Calculated properties

1. Ta2Ba2O7 (Imma), +2.25% biaxial (010) strain at constant perpendicular cell length: r²SCAN strain-induced change in total energy 15.14 meV atom⁻¹, mean in-plane stress (negative in compression) 7.246 GPa